Nb$_5$Se$_8$ [P6$_3$/mmc, hexagonal] / r²SCAN / total magnetic moment per atom 0.1 μB per atom
Li2EuSi [Pmmn] / r²SCAN / total magnetic moment per atom 1.8 μB per atom
Ba$_2$FO$_3$Ti [P4/nmm, tetragonal] / r²SCAN+U / total magnetic moment per atom 0.0 μB per atom
AsCuO$_6$Zn$_2$ [C2/c, monoclinic] / r²SCAN / total magnetic moment per atom 0.0 μB per atom
Na2MnUN4 [P2/m] / r²SCAN / total magnetic moment per atom 0.0 μB per atom
γ2-Al$_8$Mn$_5$ [R3m, rhombohedral] / r²SCAN / total magnetic moment per atom 0.3 μB per atom
Hf2VAl3 [R-3m] / r²SCAN / total magnetic moment per atom 0.0 μB per atom
HfK$_2$MnSe$_4$ [P2/m, monoclinic] / r²SCAN+rVV10 / total magnetic moment per atom 0.0 μB per atom
Li$_4$MnO$_6$Ta [C2, monoclinic] / r²SCAN+U / total magnetic moment per atom 0.3 μB per atom
Cl$_6$Cu$_2$K$_2$Li [C2/m, monoclinic] / r²SCAN+rVV10 / total magnetic moment per atom 0.1 μB per atom
Cr$_2$FeO$_{24}$P$_6$Ti$_3$ [P1, triclinic] / r²SCAN+U / total magnetic moment per atom 0.3 μB per atom
Ta2VSe2S4 [R3m] / r²SCAN+rVV10 / total magnetic moment per atom 0.3 μB per atom